WPt2 [Immm], species: W; r2SCAN meta-GGA; energy to give off solid W: 0.71 eV per W atom; first-step mass loss due to W release: 16.0 %